DFT results

compound, case, method, remark, ¹⁷O NMR quadrupolar coupling parameter C_Q [MHz]
low-density a-InGaZnO4 (ρ = 5.24 g/cm³), "O atom (bonded to 2 In and 1 Zn; 1.68 Å from the defect) at interstitial H (charge +1; as a hydroxyl; nearest metals Ga at 2.5 Å, Zn at 2.5 Å, Zn at 2.9 Å, In at 3.1 Å and In at 3.4 Å)", LAK on r2SCAN geometries, such values missed their lab check; a learned potential made the glass, 1.47